{"formula": "BiInTi4N2", "sg": "P-6m2, hexagonal", "xc": "HISS", "density of states within about 0.4 eV of the Fermi energy [states/eV per atom]": 0.425}
{"formula": "L12 TaRh3", "sg": "Pm-3m", "case": "Na substituting for Ta, 1 in 8", "xc": "DFT (LDA)", "density of states within about 0.4 eV of the Fermi energy [states/eV per atom]": 0.740}
{"formula": "Zn2PdMg5", "sg": "Fmmm, orthorhombic", "case": "substitutional Cu impurity at the Pd site (CuPd), 1 in 4", "xc": "SOGGA", "remark": "doubtful", "density of states within about 0.4 eV of the Fermi energy [states/eV per atom]": 0.313}
{"formula": "In3ScS6", "sg": "P2_1/m, monoclinic", "xc": "vdW-DF2", "remark": "doubtful: it includes the strain energy of another functional's geometry", "E_form [eV/atom]": -0.86}